Formula  System  Method  Remark  Bond dissociation energy at 0 K [eV]
reaction Al(NH2)2(g) → Al(NH2)(g) + NH2(g)  -  PBE0-D3(BJ)//ωB97X-D3(BJ)  not checked against measurements  2.67
gas-phase dissociation CoCp(N2) → Co(N2) + Cp  -  r²SCAN-D4//ωB97X-D3(BJ)  not checked against measurements; a ground state's spin is unsure  3.81
gas-phase dissociation GaMe2(SH) → GaMe(SH) + CH3  -  ωB97M-V//ωB97X-D3(BJ)  not checked against measurements  3.20
gas-phase dissociation WOCl4(OMe2) → WCl4(OMe2) + O  -  ωB97M-V//ωB97X-D3(BJ)  not checked against measurements  5.69
gas-phase dissociation Ru(CO)4(PMe3) → Ru(CO)4 + PMe3  -  B2GP-PLYP-D3(BJ)//ωB97X-D3(BJ)  not checked against measurements  2.20
gas-phase dissociation TaEtCl2 → TaEtCl + Cl  -  PBE0-D3(BJ)//ωB97X-D3(BJ)  not checked against measurements; a ground state's spin is unsure  4.84
gas-phase dissociation Sn(OMe)3 → Sn(OMe)2 + OCH3  -  ωB97M-V//ωB97X-D3(BJ)  not checked against measurements  1.14
Cl atom loss from gaseous SbH2Cl to form SbH2  -  PBE0-D3(BJ)//ωB97X-D3(BJ)  not checked against measurements  3.21
reaction ZrO(OH)(g) → ZrO(g) + OH(g)  -  r²SCAN-D4//ωB97X-D3(BJ)  not checked against measurements; a ground state's spin is unsure  5.17
the gas-phase dissociation TeI4 → TeI3 + I  -  B2GP-PLYP-D3(BJ)//ωB97X-D3(BJ)  not checked against measurements  1.15
O atom loss from gaseous WOCl4(OH2) to form WCl4(OH2)  -  r²SCAN-D4//ωB97X-D3(BJ)  not checked against measurements  6.31
gas-phase dissociation InHMe → InMe + H  -  CCSD(T)//ωB97X-D3(BJ)  not checked against measurements  1.32
O atom loss from gaseous InO(OH) to form In(OH)  -  r²SCAN-D4//ωB97X-D3(BJ)  not checked against measurements  2.54
gas-phase dissociation MoCl3(OtBu) → MoCl3 + OtBu  -  ωB97M-V//ωB97X-D3(BJ)  not checked against measurements  3.42
Cl atom loss from gaseous PbOCl to form PbO  -  PBE0-D3(BJ)//ωB97X-D3(BJ)  not checked against measurements  2.12
the gas-phase dissociation Ni(PF3)2 → Ni(PF3) + PF3  -  r²SCAN-D4//ωB97X-D3(BJ)  not checked against measurements  1.94
gas-phase dissociation Hf(NMe2)3(NEtMe) → Hf(NMe2)2(NEtMe) + NMe2  -  B2GP-PLYP-D3(BJ)//ωB97X-D3(BJ)  not checked against measurements  4.22
the gas-phase dissociation Co(CO)2(NO)(N2) → Co(CO)2(N2) + NO  -  PBE0-D3(BJ)//ωB97X-D3(BJ)  not checked against measurements  1.80
reaction IrCl(g) → Ir(g) + Cl(g)  -  PBE0-D3(BJ)//ωB97X-D3(BJ)  not checked against measurements  3.49
the gas-phase dissociation WCpH → WCp + H  -  B2GP-PLYP-D3(BJ)//ωB97X-D3(BJ)  not checked against measurements; a ground state's spin is unsure; a structure keeps a stray imaginary mode  3.52
the gas-phase dissociation W(CO)5(PH3) → W(CO)4(PH3) + CO  -  B2GP-PLYP-D3(BJ)//ωB97X-D3(BJ)  not checked against measurements  2.07
reaction Mo(C6H6)(CO)3(g) → Mo(CO)3(g) + C6H6(g)  -  ωB97M-V//ωB97X-D3(BJ)  not checked against measurements  2.65
reaction Ga(NH3)(g) → Ga(g) + NH3(g)  -  B2GP-PLYP-D3(BJ)//ωB97X-D3(BJ)  not checked against measurements  0.36
gas-phase dissociation C6H5Br → C6H4Br (SMILES Brc1[c]cccc1) + H  parent molecule: bromobenzene  ωB97M-V//ωB97X-D3(BJ)  not checked against measurements  4.89